Formula	Space group	System	Method	Remark	Result
(0001)-oriented Mg₂PtSn surface	P6₃/mmc, hexagonal	film 8.4 angstroms in thickness	GGA-PBEsol	-	electron work function 2.64 eV
As₂Fe₂PSb	C2/m, monoclinic	-	GGA-PBEsol	-	ΔHf -0.32 eV atom⁻¹
(010)-oriented AgS₃ScSn surface	Cmcm, orthorhombic	film 6.8 angstroms in thickness	r²SCAN	-	electron affinity χ 3.50 eV
AlSbTeZn	Cm, monoclinic	-	GGA-PBEsol	-	unit cell dimension a 7.500 angstrom; lattice parameter b 4.330 angstrom; lattice parameter c 7.489 angstrom; crystallographic density Dx 4.950 g/cm³; average distance from each atom to its closest neighbor 2.629 angstrom; average bond length from Zn to its 4 closest atoms 2.648 angstrom
PuMn2Si2	I4/mmm	(100) surface, 5.7 Å film	GGA-PBEsol	doubtful	electron work function 3.69 eV
B2 ScPt	Pm-3m	(110) surface, 13.8 Å film	GGA-PBEsol	-	electron work function 3.67 eV
In3GaAl4N8	P3m1	P substituting for N (site 2 of 8), 1 in 32	MACE-MPA-0 (machine-learned potential)	-	substitution energy 1.06 eV
MoSe₈Ta₂W	P3m1, trigonal	-	HSE06+D3(BJ)	-	N(E) within ~0.4 eV of EF 0.303 states/eV per atom
ScTi₃	-	(001)-oriented slab, ~9 Å thick ({0001} of the parent hexagonal lattice), outermost Sc replaced by Sn	GGA-PBEsol	-	electron work function 4.34 eV
(010)-oriented BiInSe₃ surface	Pnma, orthorhombic	film 4.1 angstroms in thickness	BLYP	-	electron affinity χ 3.92 eV
BiCu₂O₄	C2/c, monoclinic	selenium on the bismuth site (SeBi), 1 out of 4	r²SCAN	-	N(E) within ~0.4 eV of EF 0.221 states/eV per atom; spin polarization around the Fermi energy 33.85 %; net μ_spin per cell 4.887 Bohr magnetons; maximum site-projected spin moment 0.613 Bohr magnetons
NaCN₄H₃O	Pmma, orthorhombic	boron on the carbon site (BC), 1 out of 4	MS-B86bl	doubtful: it includes the strain energy of another functional's geometry	substitution energy 1.22 eV
ordered Cd₀.₅Hg₀.₅Se	I4̄2d, tetragonal	neutral cadmium self-interstitial (Cdᵢ), 32 atoms/cell	HSE	-	calculated electronic gap between occupied and empty levels 0.000 eV
CoGe₂Ni₃Si₂	Amm2, orthorhombic	platinum on the cobalt site (PtCo), 1 out of 4	GGA-PBEsol	-	substitution energy -0.10 eV
NaNi₁₁Pt₄	Ama2, orthorhombic	pair in the far arrangement	GGA-PBEsol	-	N(E) within ~0.4 eV of EF 1.418 states/eV per atom; spin polarization around the Fermi energy -50.60 %; net μ_spin per cell 17.06 Bohr magnetons; maximum site-projected spin moment 0.813 Bohr magnetons; defect–defect interaction energy (negative if attractive) 0.013 eV
CrMo₇	R3̄m, rhombohedral	neutral molybdenum-on-chromium antisite (MoCr), 32-site supercell, μ_Cr at the Cr-rich limit	SevenNet-l3i5 (machine-learned potential)	-	energy of formation -0.02 eV
(110)-oriented ordered In₀.₅Ga₀.₅Bi surface	I4̄2d, tetragonal	film 4.6 angstroms in thickness	HSE	-	electron affinity χ 3.57 eV
S₈TaV₂W	P3m1, trigonal	neutral sulfur monovacancy (v_S) (site 6 of 8), 36 atoms/cell	MVS	-	N(E) within ~0.4 eV of EF 0.365 states/eV per atom; spin polarization around the Fermi energy -9.22 %; net μ_spin per cell 5.653 Bohr magnetons; maximum site-projected spin moment 0.940 Bohr magnetons
Li₇NbO₆	R3, rhombohedral	neutral niobium self-interstitial (Nbᵢ), 28 atoms per supercell, pure elements as reference	GGA-PBEsol	-	energy of formation 3.28 eV
GaInRh₃S₂	R3̄m, rhombohedral	-	GGA-PBEsol	-	B0 127 GPa
Be₂HgSe₃TeZn	Cm, monoclinic	-	GGA-PBEsol	-	V/N 22.4 Å³ per atom
BrCuO₂	-	(112̄0)-oriented slab, about 9 Å thick, orientation given in the ordered crystal's axes, with silver in place of the outermost copper	r²SCAN	-	electron work function 5.58 eV
(101̄1)-oriented CCr₂Rh₂ surface	R3̄m, rhombohedral	film 9.3 angstroms in thickness	MACE-MPA-0 (machine-learned potential)	-	surface energy per unit area 2.15 J/m²
AlNi₄Si₃Y₂	C222, orthorhombic	-	r²SCAN+SOC	-	N(E) within ~0.4 eV of EF 0.562 states/eV per atom